Simulation summary

At the r2SCAN on HSE06 geometries level, an interstitial Ag atom in sapphire (Al2O3) (charge 0, spin 1/2, about C3 symmetry, nucleus: O with 4 Al at 1.78 to 2.10 Å, 1.78 Å from the atom with the most spin, mean of 3 alike) (remark: this charge is never the stable one) shows a ¹⁷O quadrupole coupling constant of 2.76 MHz and a site spin magnetisation (Voronoi-cell integration) of 0.019 electrons.

At the PBEsol on HSE06 geometries level, Sn substituting for Hf next to W substituting for Hf in monoclinic HfO2 (charge +1, spin 1/2, about C1 symmetry, nucleus: O with 1 W at 1.93 Å and 2 Hf at 2.17 Å, 1.93 Å from the atom with the most spin) (remark: the sign means little, as η is near 1) shows a ¹⁷O quadrupole coupling constant of 2.35 MHz.

According to r2SCAN on HSE06 geometries, Cl substituting for O next to an O monovacancy in monoclinic ZrO2 (P2_1/c, no. 14) (charge 0, spin 1/2, on the O site with 3 Zr at a mean 2.09 Å and the O site with 3 Zr at a mean 2.09 Å, about C1 symmetry, nucleus: O with 4 Zr at 2.11 to 2.29 Å, 2.11 Å from the atom with the most spin) has a ¹⁷O quadrupole coupling constant of -0.36 MHz and a site spin magnetisation (Voronoi-cell integration) of 0.072 electrons.